DFT results

We ran DFT-HSE06 on O_N in wurtzite AlN (charge -1, O relaxed off the site) and found that its on-site force constant of O (softest direction) is 6.6 eV/Å², its on-site force constant of O (intermediate direction) is 18.5 eV/Å² and its on-site force constant of O (stiffest direction) is 29.1 eV/Å².